Calculated properties

Q: What does HSE06 give for a Si_Al center in theta-Al2O3 (charge 0, spin 1/2, on the Al site with 4 O at a mean 1.77 Å, about C1 symmetry, nucleus: Al with 6 O at 1.86 to 2.00 Å, 3.29 Å from the atom with the most spin) (remark: this charge is never the stable one)?
A: The ²⁷Al quadrupolar coupling constant is 2.59 MHz, the nuclear quadrupole coupling asymmetry η is 0.32, the integrated spin magnetization in the atom's Voronoi volume is 0.011 electrons, the s contribution to the site's PAW-sphere spin magnetisation is 0.005 electrons, the p-projected spin magnetization within the atom's PAW sphere is 0.004 electrons and the d contribution to the site's PAW-sphere spin magnetisation is 0.001 electrons.

Task: estimate the HSE06 result for a nearest-neighbor Cl_O–Nb_Zr pair in monoclinic ZrO2 (space group #14) (charge +1, spin 1/2, on the O site with 3 Zr at a mean 2.09 Å, about C1 symmetry, nucleus: O with 1 Nb at 2.10 Å and 3 Zr at 2.17 to 2.27 Å, 2.1 Å from the atom with the most spin).
Answer: isotropic hyperfine interaction with the oxygen-17 nucleus -2.25 MHz, axial component of the ¹⁷O hyperfine tensor, (A∥ − A_iso)/2 -3.71 MHz, ¹⁷O quadrupole coupling constant 1.03 MHz, nuclear quadrupole coupling asymmetry η 0.31, integrated spin magnetization in the atom's Voronoi volume 0.025 electrons and p-projected spin magnetization within the atom's PAW sphere 0.006 electrons

Q: What does r2SCAN give for an O atom (bonded to 4 In; 2.67 Å from the defect) at an O vacancy (charge 0; the missing O was bonded to 4 In; nearest metals In at 1.9 Å, In at 1.9 Å, In at 2.3 Å, In at 2.4 Å and In at 3.8 Å) in amorphous oxide of In and Zn in the atomic ratio 5:1 (remark: not checked against measurements; a learned potential made the glass; it may ionize in a larger cell; with the core hole its sign may differ)?
A: The O 1s XPS binding energy shift (initial-state approximation) referenced to the mean of all O sites in the defect-free film is 0.08 eV and the O 1s binding energy shift in the initial-state approximation, relative to the same atom without the defect is 0.17 eV.

Q: What does rev-vdW-DF2 give for a bilayer of GaSe-type GaInSe2 (Se-Ga-In-Se from the bottom) on ZrSe2 in AbC AccA stacking (site order bottom to top, uppercase = anion, coherently strained layers) (remark: not checked against measurements)?
A: The absolute VBM position (referenced to the vacuum above) is -6.095 eV and the conduction band minimum relative to the top vacuum level is -5.501 eV.

Task: estimate the r²SCAN+rVV10 result for the etch step (*N)2(*NH)Si(CF3) + HF(g) + H2O(g) → (*N)2SiF(CF3) + *NH2 + H2O(g) (HF breaking the Si-N back bond (to *NH), with H2O as the proton's relay) on β-Si3N4(0001) with NH2 and NH coverages of 6.0 and 6.0 nm⁻² (1.50 nm² slab model) (remark: the path runs on past a lower adduct).
Answer: highest occupied energy level of the slab relative to vacuum after the reaction step and removal of any gaseous product -4.76 eV, E_LUMO − E_vac of the slab (after the step, any gaseous product desorbed) -0.77 eV and post-reaction outward dipole of the simulation cell minus that of the pre-reaction surface (any gas-phase product excluded) -0.11 e Å

Task: estimate the r2SCAN result for the 13 O atoms (those within 4 Å of the defect) at an O vacancy holding one H (charge +1; as H on metal; the missing O was bonded to 3 In and 1 Zn; nearest metals In at 2.1 Å, Zn at 2.4 Å, In at 2.6 Å, In at 2.7 Å and In at 3.0 Å) in amorphous oxide of In and Zn in the atomic ratio 2:1 (remark: not checked against measurements; a learned potential made the glass; includes a lasting rearrangement of the glass; without the cell's charged background, about 0.2 eV higher per unit of positive charge).
Answer: mean O 1s binding energy shift in the initial-state approximation, relative to the same atoms without the defect 0.26 eV

Q: What does HSE06 give for S on O's site next to W on Hf's site in monoclinic HfO2 (space group P21/c) (charge 0, spin 1, on the O site with 3 Hf at a mean 2.08 Å, about C1 symmetry, nucleus: Hf with 6 O at 2.03 to 2.25 Å and 1 S at 2.53 Å, 3.49 Å from the atom with the most spin) (remark: hardly checked against measurements for such a metal; the isotropic part lacks core polarization)?
A: The A_iso(¹⁷⁷Hf) is 15.5 MHz and the ¹⁷⁷Hf anisotropic hyperfine parameter b (A∥ = a + 2b) is 0.66 MHz.

Q: What does rev-vdW-DF2 give for Ir_2 cluster on the clean InP(110) surface (most stable structure found, including reactions with the surface) (remark: the same calculation in r2SCAN+rVV10 missed its lab check; an atom lies within the surface; it reacts with the surface, and a lower structure may well be missing)?
A: The energy released per atom when isolated adatoms aggregate into the cluster (positive if exothermic) is 0.25 eV.

Task: estimate the result of a mean-field microkinetic model on RPBE//rev-vdW-DF2 (worse than guessing on published processes) for thermal ALD of ZrAl3 on Al-terminated D023-ZrAl3(110) from Zr(N(CH3)2)4, then Al(N(CH3)2)3, then H2 (doses: 10 Pa for 2 s then 100 Pa for 10 s then 100 Pa for 10 s, with 5 s purges) (remark: this model missed its lab check; growth from the precursor alone may be false; the model has no sink for the precursor's carbon, so any that stays limits growth; saturation is unsure, as dense layers rebuild the surface; the cycles deposit an excess of the co-reactant's metal; the co-reactant alone keeps depositing its own metal).
Answer: net growth per cycle of aluminum at a deposition temperature of 300 °C 1.3 atoms/nm², net growth per cycle of zirconium at a deposition temperature of 300 °C 0.00 atoms/nm², net growth per cycle of aluminum at a deposition temperature of 400 °C 1300 atoms/nm² and net growth per cycle of zirconium at a deposition temperature of 400 °C 0.00 atoms/nm²

Task: estimate the PBEsol + defect scattering theory result for interstitial O next to a vacancy of Mo in Al8Mo3 (space group C2/m) (vacancy on the 4i Mo site, cell with β = 101°) (remark: not checked against measurements; only the initial slope, as a whole at.% may add far less; may not be converged with the cell's size).
Answer: orientationally averaged specific residual resistivity (dilute limit) 15300 μΩ cm per at.%

Q: What does G0W0@ωB97X-D3(BJ)//ωB97X-D3(BJ) give for gaseous CrCpF (name: (cyclopentadienyl)fluorochromium) (remark: not checked against measurements)?
A: The vertical ionization energy from occupied level 1 (counted from the HOMO, degenerate levels as one) is 7.4 eV, the vertical ionization energy from occupied level 2 (counted from the HOMO, degenerate levels as one) is 8.8 eV, the vertical ionization energy from occupied level 3 (counted from the HOMO, degenerate levels as one) is 9.4 eV, the vertical ionization energy from occupied level 4 (counted from the HOMO, degenerate levels as one) is 9.7 eV, the vertical ionization energy from occupied level 5 (counted from the HOMO, degenerate levels as one) is 9.7 eV and the vertical ionization energy from occupied level 6 (counted from the HOMO, degenerate levels as one) is 10.5 eV.

Q: What does harmonic transition-state theory on r²SCAN+rVV10//rev-vdW-DF2 give for CH3CH(CH3)OH* → CH3C(CH3)OH* + H* on Mo(110) already carrying 5.3 × 10¹⁴ I adatoms/cm² (lateral cell area: 1.12 nm²) (remark: the same calculation in rev-vdW-DF2 missed its lab check on clean surfaces' barriers; the layer rearranges into a higher form than its reference, and a lower one may exist; may be too fast, as any rise to the separated fragments isn't counted)?
A: The log₁₀ of the forward rate constant k_f (s⁻¹) at 200 °C is -4.2, the log₁₀ of the forward rate constant k_f (s⁻¹) at 300 °C is -1.3, the log₁₀ of the forward rate constant k_f (s⁻¹) at 400 °C is 0.7 and the log10 of the reactive sticking coefficient at 300 °C, neglecting site blocking by the layer is -11.0.

Task: estimate the r²SCAN+rVV10 result for the reaction ZnEt2 → ZnEt* + Et* (dissociative adsorption) on clean TiO2(110) surface of rutile (lateral cell area of 1.15 nm²) (remark: not checked against measurements; sensitive to the slab's thickness).
Answer: ΔE_ads before reaction (negative if bound) -1.03 eV and reaction energy with the separated reactants as the zero of energy, to the product -1.47 eV

Task: estimate the B3LYP-D4/C-PCM with 12 explicit outer waters result for the aqueous [WO2F3(OH)]³⁻ ion (octahedral, S = 1/2).
Answer: ⟨d(W–F)⟩ 2.086 angstrom, ⟨r(W–O_oxo)⟩ 1.818 angstrom, mean bond length ⟨W–OH⟩ 2.039 angstrom, no. of H-bonds donated to outer H₂O 1 and number of H-bonds accepted by the solute from the outer waters 11

Q: What does DD-RSH-CAM give for a Rh_B center in c-BN (remark: less sure for a partly filled d or f shell)?
A: The (−1/−2) charge transition level above the VBM is 5.99 eV and the (−1/−2) charge transition level below the CBM is 0.55 eV.

Task: estimate the r2SCAN result for the Pd3Si-terminated Fe2P-type Pd2Si(0001) / 7.4 F atoms per nm² / Pd3Si2-terminated Fe2P-type Pd2Si(0001) junction (bottom-up stacking order, aligned close-packed rows, the two electrodes twinned with respect to each other) (remark: an idealized interface; a lower structure may exist).
Answer: ⟨q_Bader⟩ of interlayer F -0.88 e, shortest F–Si interatomic distance 1.62 angstrom and shortest F–Pd interatomic distance 2.38 angstrom

Q: What does r2SCAN give for an O atom (bonded to 4 Zn; to 3 Zn without the defect; 2.62 Å from the defect) at an O vacancy with one H 2.2 Å away (charge -1; as H on metal; the missing O was bonded to 2 In and 1 Zn; the metals nearest to the vacant site are Zn at 1.7 Å, In at 1.7 Å, In at 1.9 Å, Zn at 3.1 Å and Zn at 3.5 Å) in amorphous oxide of In and Zn in the atomic ratio 1:1 (remark: not checked against measurements; a learned potential made the glass; it may ionize in a larger cell; metals trap two of the electrons, and in HSE06 such forms are almost never as stable as charge +1; without the cell's charged background, about 0.2 eV higher per unit of positive charge; with the core hole its sign may differ)?
A: The O 1s XPS binding energy shift (initial-state approximation) referenced to the mean of all O sites in the defect-free film is -0.38 eV and the O 1s binding energy shift in the initial-state approximation, relative to the same atom without the defect is -0.03 eV.

Q: What does HISS give for Au on Al's site in wurtzite AlN (space group P63mc) (net spin 2 μB at charge 0 and 1 μB at charge -1) (remark: such values missed their lab check)?
A: The reorganisation energy λ for q = 0, starting at the q = -1 equilibrium geometry is 0.57 eV, the Huang–Rhys factor for lattice relaxation after the charge-state change -1 → 0, evaluated in charge state 0 is 15, the effective vibrational quantum ħΩ at charge 0 along the generalized coordinate Q between charge states 0 and -1 is 28 meV, the reorganisation energy λ for q = -1, starting at the q = 0 equilibrium geometry is 0.60 eV, the Huang–Rhys factor for lattice relaxation after the charge-state change 0 → -1, evaluated in charge state -1 is 16 and the effective vibrational quantum ħΩ at charge -1 along the generalized coordinate Q between charge states 0 and -1 is 29 meV.

Q: What does HSE06 give for a nearest-neighbor In_Sn–In_Sn pair in cassiterite (SnO2) (charge -1, spin 1/2, about Cs symmetry, nucleus: Sn with 6 O at 2.03 to 2.07 Å, 4.68 Å from the atom with the most spin)?
A: The integrated spin magnetization in the atom's Voronoi volume is -0.001 electrons.

Q: What does r²SCAN+rVV10 give for an S vacancy with added F near the interface of amorphous HfO2 on monolayer MoS2 (1.5 Å into the monolayer MoS2 from interface 1) (remark: one site in one model; a nearby site is lower; a lower state of another sort isn't counted; a broken-symmetry spin state; not checked against measurements)?
A: The binding energy (positive if bound) relative to interstitial F 0.3 Å into the monolayer MoS2 (Fermi level at the CBM of monolayer MoS2) is -0.92 eV.

Q: What does RPBE//rev-vdW-DF2 give for Ir(acac)(CO)2 adsorbed on Ir(111) precovered with 3.7 NH per nm² (1.61 nm² cell, acac: acetylacetonate) (remark: the same calculation in rev-vdW-DF2 missed its lab check on clean surfaces; the layer has a lower arrangement that the search missed; the search may have missed a lower arrangement of the layer)?
A: The ΔE_ads (negative for stable adsorption) is -0.41 eV and the weakening of adsorption relative to the clean surface (positive if weaker) is 0.55 eV.

Q: What does BEEF-vdW on rev-vdW-DF2 geometries give for an ordered monolayer of the phosphonic acid C6H2F5O3P (R-PO(OH)2 → RPO3H* + ½ H2, R = pentafluorophenyl) on bare (110)-oriented tantalum surface (areal density 3.72 nm⁻², 2-molecule supercell) (remark: this kind of calculation missed its lab check; such changes were mostly too negative)?
A: The work-function modification Δϕ due to the coating is -0.88 eV.

Task: estimate the HSE06 on r²SCAN geometries result for Ni replacing Si at the C-core Frank partial of vacancy type in SiC (space group #186) (4H polytype, b = 1/4[0001], ξ along ⟨11-20⟩, faulted (0001) plane, lowest-energy core among those searched, 12.3 Å line length per defect) (remark: the same calculation in r2SCAN missed its lab check in Si; the core shifts or is rebuilt, so it depends on the defects' spacing; an electronic state is unsure).
Answer: E_b to the dislocation (E_b > 0 attractive), E_F at midgap, q_core = 0, q_bulk = -1 1.77 eV, defect–dislocation binding energy for q = +1, positive for attraction 3.20 eV and defect–dislocation binding energy for q = 0, positive for attraction 2.53 eV

Task: estimate the transition-state theory on r²SCAN+rVV10 result for a single Mg adatom at a B step (with a triangular microfacet) of Al(111) (remark: this method missed its lab check on barriers; only a scale, as the barrier is under 3 kT).
Answer: per-path rate constant for interlayer hopping down the step at 400 °C 1.3e+11 s⁻¹

Task: estimate the LDA result for HfO2:(Y,W) in the polar Pca2₁ phase, on 12.5% and 6.25% of cation sites respectively (zero stress, single Hf26Y4W2O64 SQS, single domain, axis 1 ∥ long axis, axis 3 ∥ P (fluorite reference)) (remark: not checked against measurements).
Answer: elastic constant C44 89 GPa, elastic constant C55 87 GPa and elastic constant C66 124 GPa

Q: What does rev-vdW-DF2 give for Ru(chd)(CO)3* → Ru(cyclo[CH2CHCHCHCHCH])(CO)3* + H* (chd = 1,3-cyclohexadiene) on Ru(10-15) with a preadsorbed CO layer of 5.9 per nm² (1.69 nm² cell, chd: 1,3-cyclohexadiene) (remark: this method missed its lab check on clean surfaces' barriers; the barrier may be far too high, as the path may not begin at the reactant's lowest pose; any barrier to entering the layer is left out)?
A: The E_a,app (from the gas-phase reactant) is -2.24 eV.

Task: estimate the harmonic transition-state theory on rev-vdW-DF2 result for the splitting of surface-bound W(CH3)6 into adsorbed W(CH2)(CH3)5 and one hydrogen adatom on the silicon-terminated (112) face of tetragonal WSi2 precovered with 4.8 iodine atoms per square nanometer (lateral cell area: 1.24 nm²) (remark: this method missed its lab check on clean surfaces' barriers; the surface itself rearranges; the layer rearranges into a higher form than its reference, and a lower one may exist; a lower path, on which other bonds change too, may exist; only an estimate, as no saddle converged; may be too fast, as any rise to the separated fragments isn't counted).
Answer: log₁₀ of the forward rate constant k_f (s⁻¹) at 200 °C -14.0, log₁₀ of the forward rate constant k_f (s⁻¹) at 300 °C -9.5, log₁₀ of the forward rate constant k_f (s⁻¹) at 400 °C -6.3 and log10 of the reactive sticking coefficient at 300 °C, neglecting site blocking by the layer -23.1

Q: What does r²SCAN with half a core hole give for an O atom (neighbours In at 2.10 Å (which has 5 O), In at 2.12 Å (5 O), In at 2.16 Å (6 O)) in amorphous multicomponent oxide with In, Ga and Zn cations in a mole ratio of 3:1:1 (quenched, defect-free, sample ID 8, 1 eV broadening applied, energy calibrant: measured ZnO peak) (remark: not checked against measurements; a learned potential made the glass)?
A: The oxygen K-edge photoabsorption cross section at peak 1 of 3 is 0.90 Mb, the σ_peak (O K-edge, 2nd of 3 peaks) is 0.85 Mb and the O K-edge XAS peak height (absolute cross section, 3rd of 3 peaks) is 0.96 Mb.

Task: estimate the RPBE//rev-vdW-DF2 result for the reaction Si3H8* + Cl* → SiH3SiH2SiH2* + HCl* on Si-terminated Mo3Si(110) precovered with 8.9 Cl per nm² (1.35 nm² cell) (remark: the barrier may be too high, as the path starts above the reactants' lowest state; the layer rearranges into a higher form than its reference, and a lower one may exist; it binds differently on the clean surface).
Answer: ΔE_TS relative to the clean surface (gas-phase reference for both) 6.46 eV

Task: estimate the LAK on r²SCAN geometries result for diamond (Fd-3m) with Ge on 1.56% of the C sites (2.8×10²¹ cm⁻³) (periodic array of neutral dopants, at the undoped r2SCAN lattice, no spin-orbit coupling) (remark: not checked against measurements).
Answer: shift with doping of the lowest-lying state of the split conduction band minimum (CBM) -0.062 eV, spectral weight of the lowest sublevel of the split CBM 54 %, shift with doping of the next-to-lowest level of the split conduction band minimum (CBM) 0.036 eV and spectral weight of the second-lowest CBM-derived level 41 %

Q: What does r²SCAN+rVV10 give for CF4 on the 2×1 reconstructed Ge(100) surface terminated by one H per dimer atom (associative (non-dissociative) adsorption at 0.78 nm⁻²)?
A: The adsorbate net charge from Bader analysis is -0.04 e and the vacuum level shift upon adsorption is -0.02 eV.

Task: estimate the RPBE on r²SCAN geometries result for the gallium recoil atom in ordered In0.5Ga0.5As (CuAu-type ordered zinc blende, 4-fold As coordination, 144-atom cell, T = 0 K, PKA direction [-0.75 1 0.93] at 65° to the closest bond, passing 2.0 Å from the In atom 3.6 Å ahead, one MD run, PKA energy 8.29 eV) (remark: not checked against measurements).
Answer: stored defect energy after relaxation 3.88 eV